When the reaction Ru(cymene)(chd)(g) + 43 O3(g) → Ru(s) + 16 CO2(g) + 43 O2(g) + 11 H2O(g) (chd: 1,3-cyclohexadiene, cymene: p-cymene) is calculated with CCSD(T) with measured sublimation enthalpies, the reaction enthalpy at 298 K is -158.50 eV.
When the reaction Mo(N(CH3)2)4(g) + 3 Zn(C2H5)2(g) → Mo(s) + 3 Zn(g) + HN(CH3)2(g) + 15/2 C2H4(g) + 3 HCN(g) + 7 H2(g) is calculated with CCSD(T) with measured sublimation enthalpies, the reaction enthalpy at 298 K is 9.81 eV.
When the reaction Ir(acac)3(g) + 24 H2O(g) → Ir(s) + 15 CO2(g) + 69/2 H2(g) (acac: acetylacetonate) is calculated with ωB97M(2) with measured sublimation enthalpies (remark: the same calculation in ωB97M-V missed its lab check), the reaction enthalpy at 298 K is 10.50 eV.
We ran ωB97M(2) with measured sublimation enthalpies on the reaction Rh(C2H4)2(acac)(g) → Rh(s) + 2 C2H4(g) + 3/2 C2H2(g) + 2 CO(g) + 2 H2(g) (acac: acetylacetonate) (remark: the same calculation in ωB97M-V missed its lab check) and found that its reaction enthalpy at 298 K is 5.31 eV.